Calculated properties

## rhombohedral Al2O3(0001) grown on Ge(111)
r²SCAN+rVV10 results
work of separation (WoS): 0.851 J/m²
minimum atom–atom distance between film and substrate: 1.86 Å
dipole-induced potential shift at the interface: -1.30 eV

## SrZn2P2(0001) grown on SrMg2Bi2(0001)
r²SCAN+rVV10 results
work of separation (WoS): 0.860 J/m²
minimum atom–atom distance between film and substrate: 2.66 Å
dipole-induced potential shift at the interface: 0.669 eV

## 1T'-MoTe2(001) grown on AlGaN2(100) [wurtzite (11-20)], coincidence cell 3
r²SCAN+rVV10 results
remark: this method failed a lab check: work of separation
work of separation (WoS): 0.364 J/m²

## MgTe(11-20) grown on Zn3Mo2O9(001)
r²SCAN+rVV10 results
work of separation (WoS): 1.08 J/m²
minimum atom–atom distance between film and substrate: 1.94 Å
dipole-induced potential shift at the interface: -1.14 eV

## TiRu(100) grown on MgSb2O6(100)
r²SCAN+rVV10 results
remark: this method failed a lab check: work of separation
work of separation (WoS): 4.32 J/m²

## RbF(100) grown on RbTmS2(10-11)
r²SCAN+rVV10 results
work of separation (WoS): 0.249 J/m²
minimum atom–atom distance between film and substrate: 2.61 Å
dipole-induced potential shift at the interface: 0.149 eV

## BeO(0001)A grown on CaAl4O7(100), coincidence cell 2
r²SCAN+rVV10 results
work of separation (WoS): 1.94 J/m²
minimum atom–atom distance between film and substrate: 1.58 Å
dipole-induced potential shift at the interface: 1.53 eV

## BiOI(001) grown on AgBr(100)
r²SCAN+rVV10 results
work of separation (WoS): 0.445 J/m²
minimum atom–atom distance between film and substrate: 3.06 Å
dipole-induced potential shift at the interface: -0.679 eV